Calculated properties

The etch step (*Si)SiBr3 + H2O(g) → *SiH + SiBr3(OH)(g) (H2O breaking the last Si-Si back bond) on Si(111), with one H on each top Si atom (1.15 nm² cell) was studied in HSE06-D3(BJ)//r2SCAN+rVV10 with a ωB97M-V cluster correction (remark: not checked against measurements), where its adsorption energy E_ads before reaction (negative = exothermic) equals -0.18 eV, its reaction energy ΔEr (free reactants → free products) equals -0.42 eV, its energy of reaction from infinitely separated reactants to surface-bound products prior to desorption equals -0.85 eV and its desorption energy E_des of the volatile product equals 0.43 eV.
Within r2SCAN+rVV10, the reaction AlCl3(g) + H* → AlCl2* + HCl(g) (exchange with a surface group; the molecule's Cl atom bonds to the surface group's H atom, and the rest of the molecule stays on the surface) at a surface N adatom on H-covered AlN(0001)-2×2 with N adatoms (1.00 nm² cell) (remark: not checked against measurements) is found to have an E_ads before reaction (negative = bound) of -2.00 eV and a net reaction energy including product desorption, from separated reactants to separated products of 0.08 eV.
The etch step (*O)SiF3 + COF2(g) → *OCOF + SiF4(g) (COF2 breaking the last Si-O back bond; once the site has reacted with 2 HF) on α-cristobalite SiO2(101) slab terminated with F at an areal density of 4.9 nm⁻² (lateral cell size: 1.63 nm²) was studied in RPBE//r2SCAN+rVV10 (remark: not checked against measurements), where its adsorption energy E_ads before reaction (negative = exothermic) equals 0.01 eV, its reaction energy ΔEr (free reactants → free products) equals -0.19 eV, its E(separated products) − E(separated reactants) at the best site found equals -0.28 eV and its energy of reaction from infinitely separated reactants to surface-bound products prior to desorption equals 0.02 eV.
Within rev-vdW-DF2//r2SCAN+rVV10, the etch step HCl(g) → Cl (on 1 Hf) + H (on 1 O) (HCl splitting its H-Cl bond, starting over Hf and O) on F-covered amorphous HfO2 (6.7 F atoms/nm²) (in-plane supercell area: 1.19 nm2) (remark: not checked against measurements; one patch of a glass that a learned potential made; the surface is metastable, as it has a lower form) is found to have an E_ads before reaction (negative = bound) of -0.45 eV and a reaction energy from the separated reactants to the product of -0.86 eV.
The reaction NH3(g) → NH2* + H* (dissociative adsorption; NH2 goes to the Ga atom and H to the N atom) at two bonded surface atoms (bare Ga and bare N) on clean GaN (11-20) (1.14 nm² simulation cell) was studied in HSE06-D3(BJ)//r2SCAN+rVV10 (remark: not checked against measurements), where its E_ads before reaction (negative = bound) equals -1.75 eV and its reaction energy relative to the separated reactants equals -1.39 eV.
The reaction PH3(g) → PH2* + H* (dissociative adsorption) at the two atoms of one dimer (bare Ge and bare Ge) on silicon (001) with a three-layer germanium overlayer and a clean (2×1) surface (2.36 nm² simulation cell) was studied in r2SCAN+rVV10 (remark: not checked against measurements), where its E_ads before reaction (negative = bound) equals -1.06 eV and its reaction energy relative to the separated reactants equals -1.54 eV.
Within r2SCAN+rVV10, the etch step Cl2(g) → Cl (on its neighbour Ge) + Cl (on the site's own Ge), with the surface's Ge-Ge (the named bond) parted (the first reaction of Cl2 near the Ge-Ge back bond of (*Ge)2GeCl2; once the site has reacted with 1 Cl2) on Ge(100)-(2×1) surface with every surface dimer terminated by one Cl per atom (in-plane supercell area: 1.28 nm2) (remark: not checked against measurements; includes the strain of a crowded layer) is found to have an E_ads before reaction (negative = bound) of -0.22 eV and a reaction energy from the separated reactants to the product of -2.25 eV.
Within ωB97M-V//r2SCAN+rVV10 with a CCSD(T) cluster correction, the reaction Si3H8(g) + H* → SiH3* + Si2H6(g) (exchange with a surface group; the molecule's Si atom gives one of its own H atoms to the leaving group, and takes the surface's) at a surface Si atom on H-terminated Si(001)-(2×1) with a subsurface C neighbour (one atom, just below the reaction site) (2.36 nm² simulation cell) (remark: not checked against measurements) is found to have an E_ads before reaction (negative = bound) of -0.60 eV, a net reaction energy including product desorption, from separated reactants to separated products of -0.24 eV, an E_rxn with the gaseous product still adsorbed, relative to the separated reactants of -0.50 eV and a desorption energy of the gas-phase product of 0.26 eV.